Calculated properties

| compound | system | method | remark | result |
|---|---|---|---|---|
| clean Si0.5Ge0.5(100)-p(2×2) with buckled dimers | C atom (in C9H17HfN2; bonded to H, 2 C and Hf; one of 5 alike) of reacted HfCp(NMe2)3 (split into C9H17HfN2 (on Ge) and C2H6N (on Si)), coverage 0.82 per nm² | PBEsol ΔSCF on r2SCAN+rVV10 geometries | not checked against measurements; one random arrangement of the alloy; other products may be lower | carbon 1s core-electron binding energy shift (ΔCEBE) relative to C bonded to H, 2 C and Hf in tris(dimethylamino)cyclopentadienyl hafnium vapor -0.21 eV |
| hydroxylated anatase TiO2 (001) facet with 4.7 singly coordinated OH groups per nm² | C atom (in C6H16N2Ti; bonded to 2 H, N and C; one of 2 alike) of the adsorbed product of the step O-H* + O-Ti(NEtMe)3* → (O)2Ti(NEtMe)2* + HNEtMe (earlier: Ti(NEtMe)4 binds at O-H and loses NEtMe as HNEtMe), coverage 0.78 per nm² | r2SCAN ΔSCF on r2SCAN+rVV10 geometries | not checked against measurements; the real surface's full reconstruction is left out; the product may have lower forms | core-level C 1s binding-energy shift (relative to C bonded to 2 H, N and C in gaseous Ti(NEtMe)4) 0.22 eV; initial-state part of the C 1s shift (relative to C bonded to 2 H, N and C in gaseous Ti(NEtMe)4) 1.02 eV; final-state (screening) part of the C 1s shift (relative to C bonded to 2 H, N and C in gaseous Ti(NEtMe)4) -0.80 eV |